Calculated properties

According to r²SCAN with half a core hole, an O atom (neighbours Ga at 1.81 Å (which has 4 O), Zn at 2.01 Å (4 O), Zn at 2.09 Å (4 O), Zn at 2.13 Å (5 O)) in amorphous In-Ga-Zn oxide (In:Ga:Zn = 2:1:3) (defect-free, quenched sample 5, 1 eV broadening, energy scale calibrated to ZnO's measured peak) (remark: such values missed their lab check; a learned potential made the glass) has an oxygen K-edge XAS onset (0.25 Mb cross-section threshold) of 532.30 eV, a center of mass of the O K-edge XAS spectrum between 528 and 548 eV of 538.81 eV, an oxygen K-edge absorption peak energy (1st of 3 peaks) of 534.1 eV, a photon energy of O K-edge absorption peak 2 of 3 of 536.1 eV and an energy position of peak 3 of 3 in the O K-edge absorption spectrum of 538.8 eV.
According to r2SCAN, polar orthorhombic (Pca21) ZrO2 with Mg on 6.25% of the cation sites and compensating vacancies on 3.12% of the O sites (clamped to the polar phase's (001) plane at 0% biaxial strain, in its own lowest orientation, one quasi-random Zr30Mg2O62 cell) (remark: not checked against measurements; the best-oriented polar phase is strongly distorted) has a shortest edge length of the pseudo-cubic unit cell of 5.077 angstrom, a second-longest pseudocubic lattice parameter of 5.092 angstrom and a max(apc, bpc, cpc) of 5.257 angstrom.
At the TASK on r²SCAN geometries level, heavily Sc-doped ZnO (P6₃mc) at a doping level of 5.9×10²⁰ cm⁻³ (1.39% of Zn replaced) (periodic array of neutral dopants, at the undoped r2SCAN lattice, no spin-orbit coupling) (remark: not checked against measurements) shows a doping-induced valence band edge shift (aligned at the host cores) of -0.021 eV, a remaining spectral weight at the top of the valence band of 96 %, a Sc character of the VBM of 0.1 %, an energy shift of the bottom of the conduction band on doping, with the cores of the host atoms lined up of -0.009 eV, a CBM spectral weight of 99 % and a scandium character of the conduction band edge of 0.4 %.
According to r²SCAN on r²SCAN+rVV10 geometries, the reaction Mg-O + H2 → Mg-H + H-O of one molecule with one Mg-O bond in vitreous MgSiO3 (mean over 3 typical bonds) (remark: barely checked against measurements; a learned potential made the glass; probably about 0.2 eV too low, to judge by coupled cluster on molecules; the search is unsure in glasses with a metal; many such bonds gave no path; at some sites the attacked bond doesn't fully break; at some sites a higher saddle may lie on the way) has a transition state energy ETS (referenced to the free gas and pristine glass) of 2.39 eV.
According to r²SCAN on HSE06 geometries, a F_O-C_O pair in sapphire (alumina) (charge 0, spin 1/2, about C1 symmetry, nucleus: O with 4 Al at 1.88 to 1.98 Å, 2.66 Å from the atom with the most spin) has a ¹⁷O quadrupole coupling constant of 2.44 MHz and a Voronoi spin population of the atom of 0.045 electrons.
At the r2SCAN level, CoSi2 [Fm-3m] (fluorite-type structure, in shear on (111) along [1-10], other stresses relaxed) shows a true stress in shear at 1.4% strain of 0.86 GPa, a true stress in shear at 3.5% strain of 2.16 GPa, a true stress in shear at 7% strain of 4.23 GPa and a true stress in shear at 10.5% strain of 5.93 GPa.
According to BEEF-vdW on rescaled rev-vdW-DF2 geometries, nickel replacing one silicon atom in the outermost layer of the (210) surface of TiSi terminated by silicon and titanium (axes b < c < a) (remark: the same calculation in rev-vdW-DF2 missed its lab check on pure metals) has a substitution energy relative to bulk Si and ferromagnetic bulk Ni of 1.68 eV and a seg. energy (ref. like site at depth 5.0 Å, negative favors this site) of 0.77 eV.
According to DD-r²SCAN, a N_i-Sc_Ga pair in wurtzite gallium nitride (net spin 2 μB at charge +1 and 1 μB at charge 0) (remark: such values missed their lab check) has a 0 K emission peak width (FWHM) for capture of a CBM electron by the +1 charge state of 0.51 eV and an emission FWHM at 0 K for hole capture in charge state 0 of 0.47 eV.